Calculated properties

r2SCAN meta-GGA run on CdTe, H–Cl defect pair (H_i–Cl_Te), charge 0, Cs symmetry, local vibrational mode: the 4th highest of 4 finished: isotope shift of the harmonic wavenumber for ³⁷Cl in place of ³⁵Cl at the defect's Cl = -4.6 1/cm
r2SCAN meta-GGA run on 3C-SiC [F-43m], interstitial H next to interstitial H, 3C polytype, charge 0, Cs symmetry, local vibrational mode: the 3rd highest of 5, a bend or wag of H across its bond to Si finished: harmonic isotopic wavenumber shift for H → D substitution at both H sites of the defect = -360.3 1/cm, H/D wavenumber ratio in the harmonic approximation on deuteration of both of the defect's hydrogen atoms = 1.346
r2SCAN meta-GGA run on ordered Hf0.5Zr0.5O2 [Pc], La–C defect pair (La_Zr–C_O), polar orthorhombic phase, Hf and Zr in alternate (001) planes, charge -1, at a 4-fold site of O, C1 symmetry, local vibrational mode: the only one, an asymmetric Hf-C-Zr stretch (remark: its lab check passed, but had no case like this) finished: harmonic isotope shift ν(¹³C) − ν(¹²C) for substitution of the defect C atom = -29.1 1/cm
r2SCAN meta-GGA run on GaN, vacancy–Si defect pair (V_Ga–Si_Ga), charge -2, C1 symmetry, local vibrational mode: the highest of 6 found about its light atoms, mainly a stretch of N-Si (remark: the defect has a further local mode, which wasn't calculated) finished: isotopic shift Δν in the harmonic approximation (³⁰Si relative to ²⁸Si at the Si atom of the defect) = -7.5 1/cm, change in harmonic vibrational frequency upon ¹⁵N labeling of one ¹⁴N located 1.69 Å from the Si of the defect = -22.8 1/cm